When Sb2STeSe [P2/m, No. 10] is calculated with rVV10, the formation energy per atom is -0.26 eV/atom.

We ran GGA-PBEsol on CuMgZnAlS4 [I-4, No. 82] and found that its formation energy per atom is -0.98 eV/atom.

We ran LDA on Hg6S2Te3Se [P1, No. 1] and found that its formation energy per atom is -0.21 eV/atom.

When Sn3GeSi6 [R3m, No. 160] is calculated with r²SCAN, the formation energy per atom is 0.15 eV/atom.

When Y2CoPtB [P4/mmm, No. 123] is calculated with MACE-MPA-0 (machine-learned potential), the formation energy per atom is -0.50 eV/atom.

We ran LDA on B2NSb [I-42d, No. 122] (remark: doubtful: it includes the strain energy of another functional's geometry) and found that its formation energy per atom is 0.06 eV/atom.

We ran GGA-PBEsol on PtPd2In3 [P4/mmm] and found that its formation energy per atom is -0.49 eV/atom.

When HInSe2 [R3m] is calculated with GGA-PBEsol, the formation energy per atom is -0.27 eV/atom.

We ran r²SCAN on Ga3BN3As [P3m1, No. 156] and found that its formation energy per atom is -0.18 eV/atom.

When MgPtPd2 [P4/mmm, No. 123] is calculated with rSCAN (remark: doubtful: it includes the strain energy of another functional's geometry), the formation energy per atom is -0.53 eV/atom.

We ran GGA-PBEsol on Ba2LaBiO6 [Fm-3m, No. 225] and found that its formation energy per atom is -2.46 eV/atom.

We ran BEEF-vdW on HfTiCu [P4/mmm] and found that its formation energy per atom is -0.11 eV/atom.